DFT-PBE gives monoclinic MnFeGa2F10 (C2/m) a magnetization M of 0.64 Bohr magnetons per atom.

HSE06@PBE predicts that the (010) surface of GeSi2N4 (P21/m) (7.4 Å film) has an ionization energy of 6.71 eV.

DFT-HSE06 gives vanadium substituting for Mo in a sheet of WMoS4 (in-plane strain εxx = εyy = +2%, 25% V) a calculated occupied-unoccupied gap of 0.625 eV.

DFT-PBE gives orthorhombic TiTaSi4 (010) (Amm2) (film thickness 7.1 Å) a density of electronic states g(E) within roughly 0.2 eV on either side of the Fermi level of 0.449 states/eV per atom.

PET-OMAD-S (machine-learned potential) gives cubic AlVRe2 (F-43m) an average volume per atom of 14.0 Å³/atom.

PBEsol+D3(BJ) gives the (111) surface of Cu (Fm-3m) (16.5 Å film) a density of electronic states g(E) within roughly 0.2 eV on either side of the Fermi level of 0.309 states/eV per atom.

DFT-PBEsol gives hexagonal HfZr (11-20) (P-6m2) (film thickness 11.1 Å) a calculated bandgap energy of 0.00 eV.

GFN1-xTB (tight binding) predicts that SiGe7 (P-43m) has a calculated bandgap energy of 0.18 eV.

HSE06@PBE gives monoclinic SnGe3Si8 (C2) a calculated bandgap energy of 0.96 eV.

DFT-PBEsol predicts that the neutral Zr self-interstitial in tetragonal Zr3TiO8 (I-42m) (24-site supercell) has a maximum change in position of a host atom of 0.252 Å.

rSCAN gives In substituting for Si in willemite-II silicon nitride (substituted fraction x = 1/12) (remark: doubtful: it includes the strain energy of another functional's geometry) a substitutional energy of 4.97 eV.

DFT (LDA) gives Si substituting for B in a sheet of AlBN2 (substituted fraction x = 1/8) a net μ_spin per cell of 1 μB and a maximum spin magnetic moment on a single atom of 0.117 μB.

DFT-PBEsol gives rhombohedral Sn4As3 (10-11) (R-3m) (film thickness 7.0 Å) (remark: doubtful) a density of electronic states g(E) within roughly 0.2 eV on either side of the Fermi level of 0.283 states/eV per atom.

Stillinger-Weber (force field) gives tetragonal CdZn2S2Se (100) (I-4m2) (film thickness 9.9 Å) a specific surface energy of 0.99 J/m2.

DFT-PBEsol gives Sn substituting for Sb (next to 3 Al and 1 In) in rhombohedral InAlSb2 (R3m) (substituted fraction x = 1/14) a calculated widest DOS gap near the Fermi level EF of 0.428 eV and a calculated occupied-unoccupied gap of 0.000 eV.

PET-OMat-S (machine-learned potential) predicts that monoclinic Al3GaP3As (Cm) has an average volume per atom of 21.5 Å³/atom.